Simulation summary

Calculations on GdThTe6 in Amm2 with r2SCAN+rVV10 yield a largest site-resolved magnetic moment of 7.07 Bohr magnetons, a magnetization of 0.00 T, an absolute spin polarisation at the Fermi level of 0.00 % and an energy of the lowest non-ferromagnetic order relative to the ferromagnetic state of -6 meV per magnetic atom.
With r²SCAN, we obtain for Y2BiO2 in I4/mmm a G-modulus of 36 GPa and an E of 94 GPa.
Calculations on Be_i in c-zirconium(IV) nitride in I-43d with r²SCAN (remark: may include the filling of a band) yield a binding energy of a single interstitial Be atom of -2.64 eV.
With r²SCAN, we obtain for TiW3 (001) in Immm a r2SCAN molecular adsorption energy of H2O of -0.62 eV.
With r²SCAN, we obtain for Ti3H2 (110) in Immm a surface formation energy of 1.84 J m⁻².
With r²SCAN, we obtain for Ti3CuS in Cmcm a G-modulus of 46 GPa and an E of 123 GPa.
With HSE06, we obtain for Cd2In2O5 in R3m a HSE06 conduction-band complexity factor of 1, a HSE06 electron effective mass along the lightest direction of 0.20 mₑ, a largest principal electron effective mass (HSE06) of 0.21 mₑ, a minimum same-k energy spacing from the lowest conduction band to the next near the conduction band minimum in HSE06 of 1.98 eV, an assured Fermi surface complexity factor for electrons from HSE06 of 1 and an assured conduction-band density of states effective mass at the HSE06 level of 0.20 mₑ.
With the study of a defect (r2SCAN+rVV10, along one configuration coordinate), we obtain for Ag_Zn in Zn3TeSe2 in Cc a defect emission linewidth (FWHM) at room temperature of 0.22 eV and a defect Huang-Rhys factor S of 7.9.
Calculations on Sr2La2CoFeO8 in Cmmm with r²SCAN yield a V/N of 13.1 Å3/atom.
With r²SCAN, we obtain for Ba3Dy4O9 in R32 a heat of formation of -3.48 eV atom⁻¹.
Calculations on interstitial B in AgCuGa2O4 in P-6m2 with the study of a defect (r2SCAN, against HSE06's band edges) yield a formation energy of the defect with the Fermi level at mid-gap, under growth conditions that favour it of 5.28 eV and a midgap interstitial formation energy E_form relative to the elemental phase of 0.89 eV.
Calculations on LaGe3 in Cmcm with r²SCAN yield a V/N of 23.2 Å3/atom.
With r2SCAN+rVV10, we obtain for Ga3(NO2)4(NO3)16As (101) in I-4 (remark: may be polar) a surface formation energy of 0.27 J m⁻².
Calculations on Pb3CoSn12Te16 in R3m with r2SCAN+rVV10 yield a V/N of 31.6 Å3/atom.
Calculations on Mg_i in SnTaO3 in C2 with the study of a defect (r2SCAN, against HSE06's band edges) yield a formation energy of the defect with the Fermi level at mid-gap, under growth conditions that favour it of -0.52 eV and a midgap interstitial formation energy E_form relative to the elemental phase of -4.04 eV.
With r2SCAN+rVV10, we obtain for rock-salt InSe in Fm-3m a mass density of 6.50 g/cm³, a decomposition energy (negative if stable) of 98 meV atom⁻¹, an E_coh of 3.23 eV atom⁻¹ and an electronic density of states at the Fermi level N(E_F) of 0.50 per eV per atom. Measurements on InSe (phase not stated) find a density of 5.55 g/cm³.